DFT results

film of cubic Laves phase ScNi2 (111) on tetragonal LaCuOSe (101) by r2SCAN+rVV10 with HSE06 band edges (remark: this method failed a lab check: a barrier's change between two metals on one substrate) => n-type Schottky barrier height 1.51 eV, p-type Schottky barrier height 1.12 eV
cubic TmAu (110) on tetragonal Ga2AsP (100) [zincblende (110)] by r2SCAN+rVV10 (remark: this method failed a lab check: work of separation) => work of separation 1.77 J/m^2